Computed values

When Ru(cyclo[CH2CHCHCHCHCH])(cymene) adsorbed on Ru(0001) (cymene: p-cymene) is calculated with RPBE//rev-vdW-DF2 (remark: the same calculation in rev-vdW-DF2 missed its lab check), the formation energy (against Ru(s), CH4(g) and H2(g)) is 18.64 eV. We ran r2SCAN+rVV10 on the reaction HfCp2Cl2 → Hf(C5H5)2Cl* + Cl* (HfCp2Cl2 = dichlorobis(cyclopentadienyl)hafnium) at a full inhibitor layer of aniline (bound by aniline → C6H6N* + ½ H2; 2.0 per nm²), less one molecule per cell, on clean tungsten (110) surface (1.48 nm² surface unit cell) (remark: not checked against measurements) and found that its transition-state energy (relative to the separated reactants) is -1.47 eV, its activation barrier (from the adsorbed state) is 0.25 eV and its reaction energy (from the separated reactants to the adsorbed products) is -2.01 eV. When an In atom (neighbours O at 2.06, 2.08, 2.13, 2.20 and 2.28 Å; nearest metal Zn at 3.10 Å; 2.53 Å from the defect) at interstitial H (charge +1; as a hydroxyl; nearest metals In at 2.5 Å, Zn at 2.7 Å, In at 2.8 Å, Ga at 2.9 Å and In at 3.1 Å) in amorphous mixed oxide of indium, gallium and zinc in the atomic proportions 2:1:2 is calculated with LAK on r2SCAN geometries (remark: such values missed their lab check, which had only other elements; a learned potential made the glass; the sign means little, as η is near 1), the quadrupole coupling C_Q of ¹¹⁵In is -334 MHz and the field-gradient asymmetry η is 1. We ran HSE06 on r2SCAN+rVV10 geometries on two-layer ZrSe₂ with antiparallel alignment and atomic planes ordered AbC AcB from bottom to top (out-of-plane pressure of 1 GPa, stacking labeled bottom to top, anions in uppercase) (remark: not checked against measurements) and found that its computed band gap is 1.13 eV. We ran r2SCAN + a Boltzmann size-effect model on MgAlSi [Pnma, no. 62] ((100)-oriented single crystal, current direction [010], completely diffuse boundary scattering at the surfaces) (remark: not checked against measurements; its bulk resistivity comes from a calculation that missed its lab check) and found that its square-wire resistivity at 295 K (5 nm wide) is 24.2 μΩ cm, its square-wire resistivity at 295 K (10 nm wide) is 16.4 μΩ cm and its square-wire resistivity at 295 K (20 nm wide) is 12.2 μΩ cm. We ran transition-state theory on ωB97M-V//r2SCAN+rVV10 on (cyclopentadienyl)tris(dimethylamido)hafnium adsorbed on a full inhibitor layer of isopropanol (bound by iPrOH + OH* → C3H7O* + H2O; 5.0 per nm²) on amorphous HfO2 with 6.7 OH per nm² (1.19 nm² cell) (remark: not checked against measurements; one patch of a glass that a learned potential made; with estimated vibrations) and found that its Arrhenius activation energy of molecular desorption (250 °C) is 0.78 eV, its log10 of the rate constant of molecular desorption in s⁻¹ (150 °C) is 9.8, its log10 of the rate constant of molecular desorption in s⁻¹ (250 °C) is 11.6 and its log10 of the rate constant of molecular desorption in s⁻¹ (350 °C) is 12.8. We ran RPBE on TiN(111), with a full layer of F in the places of the next N (remark: an idealized termination) and found that its work function is 4.54 eV. When wurtzite GaN alloyed with In at 41.7% of the cation sites (0 GPa, Ga₂₈In₂₀N₄₈ quasirandom supercell, single configuration, one polar domain) is calculated with r2SCAN+rVV10 (remark: this method missed its lab check), the piezoelectric constant d33 is 4.8 pm/V, the piezoelectric constant d31 is -2.4 pm/V, the piezoelectric constant d15 is -5.3 pm/V and the piezoelectric constant d33,f of a clamped film (along c) is 3.24 pm/V. When the gas-phase reaction BiH2(OH) → BiH + H2O is calculated with transition-state theory on PBE0-D3(BJ) (remark: not checked against measurements; the products need a change of spin), the log10 of the high-pressure rate constant in s⁻¹ (200 °C) is -3.5, the log10 of the high-pressure rate constant in s⁻¹ (300 °C) is -0.5 and the log10 of the high-pressure rate constant in s⁻¹ (400 °C) is 1.6. When the splitting of FeF(CO)₂⁺ in vacuum into neutral FeF(CO) and the CO cation is calculated with ωB97M-V//ωB97X-D3(BJ) (remark: not checked against measurements), the dissociation energy at 0 K is 7.49 eV. We ran r2SCAN on r2SCAN+rVV10 geometries on a C atom (in C2H4O; bonded to H, O and C, and to C of the surface) of reacted MeCHO (turned into C3H7O (with CH3 from the slab, on Si)) on trimethylsilylated α-cristobalite SiO₂(101) (2.4 OSiMe3/nm², 2.4 OH/nm²) (surface coverage 0.61 nm⁻²) (remark: one of several forms of this termination; other products may be lower) and found that its Bader charge of C (ground state) is 0.48 e, its Bader charge of C (with the core hole, counting its charge) is -0.56 e and its adsorbate's gain of Bader electrons with the core hole (which overstates the charge transfer) is 0.64. We ran transition-state theory on r2SCAN+rVV10 on a single Mn adatom on Mo(110) (remark: this method missed its lab check on barriers) and found that its rate per path of hopping in the easiest direction (25 °C) is 5.9e+07 s⁻¹, its rate per path of hopping in the easiest direction (100 °C) is 4.9e+08 s⁻¹, its rate per path of hopping in the easiest direction (250 °C) is 5.4e+09 s⁻¹ and its rate per path of hopping in the easiest direction (400 °C) is 2.1e+10 s⁻¹. We ran r2SCAN+rVV10 on one H2O molecule in amorphous hydrogenated carbon (a-C:H) containing 36 at.% hydrogen (C₉₆H₅₄ model) (bottleneck in one glass model, ring made of 24 carbon atoms, centred 1.65 Å from the nearest unperturbed host atom, closest guest–host contact H–C at 1.77 Å) (remark: not checked against measurements; the glass is a bond-switching model; for the intact gas, which may also react with the glass) and found that its barrier to permeation (highest point of the easiest path through the glass, relative to the free gas) is 0.58 eV, its barrier to diffusion (highest point of the easiest path through the glass, relative to the lowest site) is 1.17 eV and its zero-point correction to the barrier to permeation is 0.10 eV. When the gas-phase dissociative ionization e⁻ + MoMeF2 → MoF2 + CH3⁺ + 2 e⁻ is calculated with r2SCAN-D4//ωB97X-D3(BJ) (remark: not checked against measurements), the thermochemical threshold energy at 0 K is 12.67 eV. We ran scalar-relativistic MP2 on an isolated pair of neutral Mo and Te atoms (lowest electronic state found, relative to the separate atoms) (remark: not checked against measurements) and found that its interaction energy (2.4 Å apart) is -2.147 eV. When a C atom (in C5H13O2Si; bonded to 3 H and O; 3.2 Å above the adsorbate-free surface's top heavy atom) of the adsorbed product of the step N-H* + Si(nPr)(OMe)3 → N-Si(nPr)(OMe)2* + MeOH on β-Si₃N₄(0001) termination carrying 6.0 NH₂ + 6.0 NH per nm² (surface coverage 0.67 nm⁻²) is calculated with r2SCAN ΔSCF on r2SCAN+rVV10 geometries (remark: its lab check passed, but had no case like this; the product may have lower forms), the core-level C 1s binding energy (from the vacuum level of the adsorbate-free surface, calibrated to one measured line) is 291.19 eV.